According to HSE06 on r2SCAN geometries, an O atom (neighbours Ga at 1.83 Å (which has 5 O), Ga at 1.83 Å (3 O), Zn at 1.90 Å (4 O); 2.94 Å from the defect) at an O vacancy (charge +1; the missing O was bonded to 3 Ga; nearest metals Ga at 1.7 Å, Ga at 1.8 Å, Ga at 1.9 Å, Zn at 3.5 Å and Zn at 3.5 Å) in a-InGaZnO (In:Ga:Zn = 1:3:2) (remark: a learned potential made the glass; this form is never the stable one in HSE06) has a site-projected s spin magnetisation (PAW sphere) of 0.006 electrons and a p component of the local spin magnetization in the PAW sphere of 0.047 electrons.

At the transition-state theory on rev-vdW-DF2//r2SCAN+rVV10 level, the reaction O-H* + HfCl4 → O-HfCl3* + HCl at a full inhibitor layer of pivalic acid (bound by tBuCOOH + OH* → C5H9O2* + H2O; 2.8 per nm²), less one molecule per cell, on amorphous SiO2 film surface with an areal OH density of 4.1/nm² (at a gas pressure of 10 Pa, in a 1.45 nm² simulation cell) (remark: not checked against measurements; one patch of a glass that a learned potential made; the slab has a lower form; with estimated vibrations) shows an Arrhenius activation energy for reaction from the adsorbed state (250 °C) of 0.55 eV, a log10 of the surface reaction rate constant relative to the adsorbed state, k in s⁻¹, T = 250 °C of 7.8, a log10 of the backward rate constant (s⁻¹) at 250 °C of 10.2, an Arrhenius activation energy for desorption of the gaseous product at 250 °C of 0.32 eV, a log10 of the rate coefficient for desorption of the gaseous product in s⁻¹ at 250 °C of 12.5 and a log10 of the reaction probability per surface collision at 250 °C of -0.5.

According to HSE06 hybrid DFT, tetragonal (P42/nmc) HfO2 with W on 12.5% of the cation sites and compensating vacancies on 6.25% of the cation sites (stress-free, one quasi-random Hf26W4O64 cell) (remark: not checked against measurements; the tetragonal cell is distorted, and is tetragonal only on average) has an average high-frequency dielectric constant ε_∞ of 4.51.

At the DFT (PBEsol) level, interstitial O in a stack of amorphous HfO2 and amorphous SiO2 between TiN(001) electrodes with 1.7 more O per nm² (2.0 Å from the electrode's outer plane at interface 2 (with the amorphous SiO2), 8.6×10¹³ per cm²) (remark: one site in one model) shows a number of electrons donated to the metal gate by the defect, Bader partitioning of -0.79 and a Bader charge of the O atom of -1.13 e.

According to r2SCAN meta-GGA, an In atom (bonded to 5 O; to 6 O without the defect; 3.30 Å from the defect) at interstitial H (charge -1; as H on metal; nearest metals In at 1.8 Å, In at 2.0 Å, Ga at 2.7 Å, Zn at 2.7 Å and Zn at 3.0 Å) in InGaZnO4 (amorphous) (remark: such values missed their lab check, which had only other elements; a learned potential made the glass; usually not the lowest form at this charge; includes a lasting rearrangement of the glass) has an indium-115 quadrupolar coupling C_Q of -219 MHz and an asymmetry parameter η of the electric field gradient tensor of 0.69.

At the PBEsol on rescaled r2SCAN geometries level, O trapped at a vacancy in platinum (Pt) (Fm-3m, cubic) (vacancies in thermal equilibrium, O2 partial pressure of 1 bar, neglecting compound formation) (remark: not checked against measurements; run without spin, though r2SCAN would give the crystal moments) shows a log₁₀ solubility of O (O/host atomic ratio) at 100 °C of -22.0, a log₁₀ solubility of O (O/host atomic ratio) at 400 °C of -13.9 and a log₁₀ solubility of O (O/host atomic ratio) at 800 °C of -10.1.

At the HSE06+rVV10 on r2SCAN+rVV10 geometries level, single Ga atom on S-deficient freestanding monolayer GaS, one S atom removed from the top surface (remark: not checked against measurements) shows a top-to-bottom penetration barrier (E_b) from the as-landed adsorbed state of 2.53 eV, a penetration barrier from below, relative to the landing site of 2.29 eV and a trans-sheet penetration energy barrier measured from the deepest adsorption or binding site of 2.67 eV.

According to HSE06 hybrid DFT, an interstitial C atom close to the interface between SiO2 and 4H-SiC(1-100) (0.9 Å into the 4H-SiC from interface 1, bonded to 3 C at charge +2, bonded to 3 C + 1 Si at charge -4) (remark: one site in one model; the defect moves or rebonds away from this site) has a total spin magnetization in charge state -3 of 1 Bohr magnetons, a shortest interatomic distance from the C atom to a bonded neighbor, C, charge state -3 of 1.483 angstrom, an intrinsic atomic orbital (IAO) partial charge of C in charge state -3 of -0.06 e and a largest local magnetic moment by Hirshfeld analysis, on C, charge state -3 of 0.32 Bohr magnetons.

According to DD-PBE0 on HSE06 geometries, indium-site chromium (Cr_In) in bixbyite indium oxide (Ia-3, cubic) (charge 0, spin 3/2, on the In site with 6 O at a mean 2.18 Å, about S6 symmetry, nucleus: Cr with 6 O at 2.05 Å, part of the defect and with the most spin) (remark: not checked against measurements) has an eQV_zz/h at the ⁵³Cr nucleus of -3.91 MHz.

At the B2GP-PLYP-D3(BJ)//ωB97X-D3(BJ) level, dissociative electron ionisation of isolated CuF(OH) (products: CuF, OH⁺, 2 e⁻) (remark: not checked against measurements; the double hybrid and the other functionals disagree) shows a reaction threshold energy from thermochemistry at 0 K of 15.13 eV.

According to PBE0-D3(BJ)//ωB97X-D3(BJ), gaseous Pt(MeCp)Me (name: methyl(methylcyclopentadienyl)platinum) (remark: not checked against measurements; a ground state's spin is unsure) has a VIE of 7.33 eV, an IP_ad of 6.75 eV, a vertical electron affinity of 0.87 eV and an adiabatic electron affinity including structural rearrangement of the anion of 1.47 eV.

According to transition-state theory on RPBE//r2SCAN+rVV10, the reaction NH2* + H* → NH3(g) (recombinative desorption) at two neighbouring top atoms (Ga-NH2 and Ga-H) on otherwise H-terminated GaN(0001) (3/4 ML H, 1.05 nm² supercell) (remark: r2SCAN+rVV10 missed its lab check on barriers; the products lie above the transition state; the surface rearranged as it relaxed) has a log10[k(700 °C)/s⁻¹] of 6.8, a log10[k(900 °C)/s⁻¹] of 8.0 and a log10[k(1100 °C)/s⁻¹] of 8.9.

According to HSE06 on r2SCAN geometries, an H atom (nearest O at 0.988 and 2.83 Å; its O has Ga at 1.93 Å (which has 4 O), Ga at 1.94 Å (4 O)) at an O vacancy holding two H (charge +1; as one H on metal and a hydroxyl; the missing O was bonded to 3 Ga; nearest metals Ga at 1.9 Å, Ga at 1.9 Å, Ga at 2.5 Å, Ga at 3.3 Å and Ga at 3.5 Å) in Ga2O3 (amorphous) (remark: a learned potential made the glass; this form is never the stable one in HSE06) has a site-projected s spin magnetisation (PAW sphere) of -0.001 electrons.

At the r2SCAN-D4//ωB97X-D3(BJ) level, gaseous Pd(acac)⁺ (singlet, cation of: (acetylacetonato)palladium) shows an electronic energy difference (triplet minus singlet) of 0.62 eV.

According to r2SCAN on r2SCAN+rVV10 geometries, intact adsorbed EtSH on pristine molybdenum (110) substrate (surface coverage 0.89 nm⁻²) (remark: at best metastable, as a reacted form is lower) has an electron work function (EWF) with adsorbate of 3.75 eV.

At the ωB97M-V/C-PCM//B3LYP-D4 with no outer waters level, the reaction of [Cu(H2O)6]²⁺ with C5H5N in water to give [Cu(C5H5N)(H2O)4]²⁺ and 2 H2O (ligand, in any protonation state: pyridine) (remark: the same calculation in ωB97M-V/SMD missed its lab check) shows a binding constant expressed as log10 K at 25 °C of 3.9.